DFT results

formula	symmetry	method	distance to the next valence band [eV]
Cd₅Ga₂Se₈	No. 119	r²SCAN+rVV10	0.00
K3Pr2HoO6	C2/m	DFT-r2SCAN	0.00
K₄Ge(P₂S₆)₂	No. 15	r²SCAN+rVV10	0.00
Li8PbO6	R-3	DFT-r2SCAN	0.00